Task: estimate the PBEsol on HSE06 geometries result for the Al-Zn pair (Al_Ga–Zn_Ga) in β-gallium(III) oxide (charge 0, spin 1/2, on the Ga site with 4 O at a mean 1.84 Å and the Ga site with 6 O at a mean 2.00 Å, about C1 symmetry, nucleus: Ga with 4 O at 1.83 to 1.86 Å, 3.22 Å from the atom with the most spin).
Answer: ⁶⁹Ga nuclear quadrupole coupling eQV_zz/h 17.8 MHz and Voronoi spin population of the atom -0.001 electrons

Task: estimate the r²SCAN on HSE06 geometries result for the P-N pair (P_N–N_i) in GaN (gallium(III) nitride) (charge 0, spin 1/2, about Cs symmetry, nucleus: Ga with 3 N at 1.92 to 1.93 Å and 1 P at 2.17 Å, 2.17 Å from the atom with the most spin).
Answer: ⁶⁹Ga nuclear quadrupole coupling eQV_zz/h 9.65 MHz and Voronoi spin population of the atom -0.003 electrons

Q: What does r²SCAN on HSE06 geometries give for Ga on Mg's site in MgO in Fm-3m (charge 0, spin 1/2, about Oh symmetry, nucleus: Ga with 6 O at 2.16 to 2.19 Å, part of the defect and with the most spin) (remark: this charge is never the stable one)?
A: The ⁶⁹Ga nuclear quadrupole coupling eQV_zz/h is 0.00 MHz and the Voronoi spin population of the atom is 0.375 electrons.

Task: estimate the PBEsol on HSE06 geometries result for the Al-Ga pair (Al_Ti–Ga_Ti) in rutile titania in P4_2/mnm (charge -1, spin 1/2, about C1 symmetry, nucleus: Ga with 6 O at 1.94 to 2.06 Å, part of the defect, 2.06 Å from the atom with the most spin) (remark: this charge is never the stable one).
Answer: ⁶⁹Ga nuclear quadrupole coupling eQV_zz/h -8.78 MHz and Voronoi spin population of the atom -0.005 electrons

Q: What does PBEsol on HSE06 geometries give for the Ga-N pair (Ga_Hf–N_O) in ordered Hf0.5Zr0.5O2 in Pc (polar orthorhombic phase, Hf and Zr in alternate (001) planes, charge +1, spin 1/2, on the O site with 2 Hf and 1 Zr at a mean 2.11 Å, about C1 symmetry, nucleus: Ga with 4 O at 1.86 to 2.15 Å and 1 N at 1.92 Å, part of the defect, 1.92 Å from the atom with the most spin)?
A: The ⁶⁹Ga nuclear quadrupole coupling eQV_zz/h is -41.7 MHz and the Voronoi spin population of the atom is -0.004 electrons.

Q: What does PBEsol on HSE06 geometries give for the Al-Ga pair (Al_Ge–Ga_Ge) in rutile germania (charge -1, spin 1/2, about Cs symmetry, nucleus: Ga with 6 O at 1.89 to 2.05 Å, part of the defect, 2.05 Å from the atom with the most spin)?
A: The ⁶⁹Ga nuclear quadrupole coupling eQV_zz/h is -12.7 MHz and the Voronoi spin population of the atom is -0.004 electrons.

Q: What does DD-PBE0 on HSE06 geometries give for the Li-W pair (Li_Zn–W_In) in InGaZnO4 (IGZO) in P2/m (Ga and Zn ordered in rows, charge 0, spin 1, on the In site with 6 O at a mean 2.19 Å, about C1 symmetry, nucleus: Ga with 5 O at 1.84 to 2.17 Å, 3.59 Å from the atom with the most spin) (remark: sensitive to the k-mesh)?
A: The ⁶⁹Ga nuclear quadrupole coupling eQV_zz/h is 19.4 MHz and the Voronoi spin population of the atom is 0.002 electrons.